Computed values

Fe4ZnGa(100) slab [C2/m, No. 12], 14.0 Å thin film by WC (remark: doubtful: it includes the strain energy of another functional's geometry) => surface energy 2.96 J/m2
AuAgIn [I4mm], (110) surface, 12.6 Å film by MACE-MPA-0 (machine-learned potential) => surface energy 0.42 J/m2
ordered YAs0.5Sb0.5(11-20) slab [P6_3/mmc, No. 194], 8.3 Å thin film by PET-MAD-S 1.6 (machine-learned potential) => surface energy 1.14 J/m2
hexagonal tantalum diboride(11-20) slab, 9.3 Å thin film by BLYP (remark: doubtful: it includes the strain energy of another functional's geometry) => surface energy 1.45 J/m2
AgCuGa4(101) slab [P4/mmm, No. 123], 6.8 Å thin film by r²SCAN (remark: doubtful: the cells may differ in a second way, such as a distortion that only some of them made, so their differences needn't come from the stated change) => surface energy 0.84 J/m2
CsAlTe2(100) slab [C2/c, No. 15], 11.1 Å thin film by r²SCAN => surface energy 0.18 J/m2
AgCd2GaSe4(010) slab [Cm, No. 8], 6.3 Å thin film by r²SCAN => surface energy 0.30 J/m2
Ag2SnSSe2 [Cmc21], (010) surface, 7.2 Å film by GGA-PBEsol => surface energy 0.15 J/m2